{"compound": "aqueous half-reaction [Sn(OH)4(H2O)2] + 2 H⁺ + 2 e⁻ ⇌ [Sn(OH)2(H2O)] + 3 H2O", "method": "LC-ωPBE-D3(BJ)/SMD//B3LYP-D4 with no outer waters", "remark": "the same calculation in ωB97M-V/SMD missed its lab check; the method's mean absolute error on like measurements is 0.44 V", "E°_red (vs. SHE) [V]": 0.24}